{"compound": "Pt₁₀AuAlAsP", "space_group": "Pmm2, no. 25", "method": "r2SCAN", "remark": "doubtful: it includes the strain energy of another functional's geometry", "energy relative to the composition-weighted average of Pt₁₀AuAlP₂ and Pt₁₀AuAlAs₂ in their Pmmm forms [meV/atom]": 3.312}